According to hybrid DFT (HSE06), the VZrS4 (010) surface in Pc (12.0 Å slab) has a net magnetic moment of 0.17 μB/atom.
At the hybrid DFT (HSE06) level, the Ru2VMg (110) surface in P4/mmm (8.4 Å slab) shows a computed band gap of 0.00 eV.
At the DFT (PBEsol) level, neutral Cu on the Mg site (site 1 of 3) in GaCuMg6O8 in P4/mmm (32 atoms per supercell, pure elements as reference) shows a formation energy of 4.17 eV.
At the hybrid DFT (HSE06) level, neutral Cu on the At site in CuSr2O2At in R-3m (42 atoms per supercell, pure elements as reference) shows a formation energy of 4.02 eV.
According to DFT (PBEsol), In5Ir2Ba in Immm has a volume of 23.6 Å³/atom.
At the RS-DDH level, a neutral O interstitial in RbTlO in C2/m (36-atom cell) shows a computed widest gap near the Fermi level of 2.735 eV and a computed gap between filled and empty levels of 2.735 eV.
At the rVV10 level, TaHf4SSe9 in P1 shows a density of states within about 0.4 eV of the Fermi level of 0.280 states/eV per atom.
At the HSEsol level, the CuBaAs (001) surface in P2_13 (9.9 Å slab) shows an ionization energy of 3.32 eV.